Calculated properties

1. Zr3NbC4 (R-3m): DFT-r2SCAN bulk modulus 250 GPa
2. ordered Mg₀.₇₅Zn₀.₂₅O (I4/mmm), start: r²SCAN: G0W0@r2SCAN least direct gap by G0W0 from r2SCAN 6.57 eV, excess of the least direct gap over the band gap by G0W0 from r2SCAN 1.21 eV